With PET-OMat-S (machine-learned potential), we obtain for a (100)-oriented Mn₄Co₃Ni surface (I4/mmm) (8.0 Å film) a surface energy of 2.26 J/m².

With r2SCAN50, we obtain for a neutral Vac_Ga center (site 2 of 3) in InGa₃Al₃N₇ (R3m) (42-atom cell) (remark: doubtful) a calculated widest gap near the Fermi level of 2.585 eV.